Within HSE06 on r2SCAN geometries, a Zn atom (bonded to 4 O; 3.84 Å from the defect) at interstitial H (charge -1; as a hydroxyl; nearest metals Zn at 2.4 Å, Zn at 2.5 Å, Zn at 2.5 Å, Zn at 2.8 Å and Zn at 3.1 Å) in non-crystalline Ga-Zn oxide of metal composition Ga:Zn = 1:5 (remark: such values missed their lab check; a learned potential made the glass; it may ionize in a larger cell; metals trap two of the electrons, and in HSE06 such forms are almost never as stable as charge +1) is found to have a QCC C_Q for Zn-67 of 31.6 MHz. Within DFT-r2SCAN, a Zn atom (bonded to 4 O; 3.89 Å from the defect) at interstitial H (charge -1; as H on metal; nearest metals Ga at 1.6 Å, Zn at 1.9 Å, Ga at 3.0 Å, Ga at 3.3 Å and Ga at 3.6 Å) in non-crystalline Ga-Zn oxide of metal composition Ga:Zn = 2:1 (remark: such values missed their lab check; a learned potential made the glass; usually not the lowest form at this charge; includes a lasting rearrangement of the glass; the sign means little, as η is near 1) is found to have a QCC C_Q for Zn-67 of 12.9 MHz and an EFG tensor asymmetry of 0.91. Within LAK on r2SCAN geometries, a Zn atom (bonded to 5 O; 2.69 Å from the defect) at interstitial H (charge -1; as H on metal; nearest metals Zn at 1.6 Å, In at 1.9 Å, Zn at 2.7 Å, Zn at 3.0 Å and Zn at 3.1 Å) in non-crystalline In-Zn oxide of metal composition In:Zn = 1:3 (remark: such values missed their lab check; a learned potential made the glass; usually not the lowest form at this charge) is found to have a QCC C_Q for Zn-67 of -17.2 MHz. A Zn atom (bonded to 3 O; to 4 O without the defect; 1.93 Å from the defect) at an O vacancy (charge 0; the missing O was bonded to 4 Zn; nearest metals Zn at 1.7 Å, Zn at 1.8 Å, Zn at 1.9 Å, Zn at 2.1 Å and Zn at 3.2 Å) in non-crystalline In-Zn oxide of metal composition In:Zn = 1:5 was studied in LAK on r2SCAN geometries (remark: such values missed their lab check; a learned potential made the glass; it may ionize in a larger cell), where its QCC C_Q for Zn-67 equals 24.9 MHz. A Zn atom (bonded to 4 O at 1.89 to 2.04 Å) in non-crystalline Ga-Zn oxide of metal composition Ga:Zn = 1:1 (sample 4, generated by quenching, no defect introduced) was studied in r2SCAN with semicore states (remark: such values missed their lab check; a learned potential made the glass), where its QCC C_Q for Zn-67 equals 13.2 MHz. Within LAK on r2SCAN geometries, a Zn atom (bonded to 3 O; to 4 O without the defect; 1.77 Å from the defect) at an O vacancy with one H 3.0 Å away (charge -1; as H on metal; the missing O was bonded to 2 Ga and 1 Zn; the metals nearest to the vacant site are Zn at 1.8 Å, In at 2.0 Å, In at 2.5 Å, Ga at 3.3 Å and Ga at 3.5 Å) in amorphous phase of In-Ga-Zn-O with 2:3:1 cation stoichiometry (remark: such values missed their lab check; a learned potential made the glass; metals trap two of the electrons, and in HSE06 such forms are almost never as stable as charge +1; includes a lasting rearrangement of the glass) is found to have a QCC C_Q for Zn-67 of 24.7 MHz. A Zn atom (bonded to 4 O; 3.35 Å from the defect) at an O vacancy (charge +2; the missing O was bonded to 1 In and 3 Zn; nearest metals Zn at 2.0 Å, Zn at 2.1 Å, Zn at 2.5 Å, In at 2.8 Å and In at 2.9 Å) in amorphous In-Zn oxide (In:Zn = 1:2) was studied in LAK on r2SCAN geometries (remark: such values missed their lab check; a learned potential made the glass; includes a lasting rearrangement of the glass), where its QCC C_Q for Zn-67 equals 13.0 MHz. Within LAK on r2SCAN geometries, a Zn atom (bonded to 4 O; 2.55 Å from the defect) at interstitial H (charge +1; as a hydroxyl; nearest metals Zn at 2.2 Å, Ga at 2.5 Å, Zn at 2.5 Å, Zn at 2.9 Å and Ga at 3.0 Å) in non-crystalline Ga-Zn oxide of metal composition Ga:Zn = 1:2 (remark: such values missed their lab check; a learned potential made the glass) is found to have a QCC C_Q for Zn-67 of 22.6 MHz. Within LAK on r2SCAN geometries, a Zn atom (bonded to 4 O; 3.50 Å from the defect) at an O vacancy (charge +2; the missing O was bonded to 1 Ga and 2 Zn; nearest metals Zn at 2.3 Å, Zn at 2.4 Å, Ga at 2.5 Å, Zn at 2.9 Å and Ga at 3.0 Å) in amorphous phase of In-Ga-Zn-O with 1:3:6 cation stoichiometry (remark: such values missed their lab check; a learned potential made the glass) is found to have a QCC C_Q for Zn-67 of 28.2 MHz. A Zn atom (bonded to 4 O; 3.49 Å from the defect) at interstitial H (charge -1; as H on metal; nearest metals In at 1.8 Å, In at 2.7 Å, Zn at 2.9 Å, In at 2.9 Å and Zn at 3.5 Å) in non-crystalline In-Zn oxide of metal composition In:Zn = 1:1 was studied in LAK on r2SCAN geometries (remark: such values missed their lab check; a learned potential made the glass; the structure isn't a minimum in HSE06; usually not the lowest form at this charge), where its QCC C_Q for Zn-67 equals 25.5 MHz. Within HSE06 on r2SCAN geometries, a Zn atom (bonded to 4 O; 3.63 Å from the defect) at interstitial H (charge -1; as H on metal; nearest metals Zn at 1.7 Å, Zn at 1.7 Å, Zn at 2.5 Å, Zn at 2.7 Å and In at 3.0 Å) in amorphous In-Ga-Zn oxide (In:Ga:Zn = 2:1:3) (remark: such values missed their lab check; a learned potential made the glass; usually not the lowest form at this charge; includes a lasting rearrangement of the glass) is found to have a QCC C_Q for Zn-67 of -13.1 MHz.